When a Ge dangling bond (backed by two Ge and one Si) with added SH near the interface of SiO2 on relaxed Si0.25Ge0.75(001) (0.5 Å into the Si0.25Ge0.75 from interface 2) is calculated with HSE06 (remark: one site in one model; one charge is only metastable; a lower structure may be missing; the passivant also bonds to other atoms; its rebonding leaves an atom further out short of a bond; its depth differs with its charge; this method missed its lab check), the thermodynamic charge transition level ε(+2/+1) referenced to the Si0.25Ge0.75 valence band maximum is -0.14 eV and the thermodynamic charge transition level ε(+1/0) referenced to the Si0.25Ge0.75 valence band maximum is -1.19 eV.